Computed values

At the r2SCAN+rVV10 level, an Ar interstitial (Ar$_{i}$) in 1T-HfS$_{2}$ shows an Ar–S nearest-neighbour bond length for charge +2 of 2.68 Å and an Ar–S nearest-neighbour bond length for charge 0 of 2.81 Å.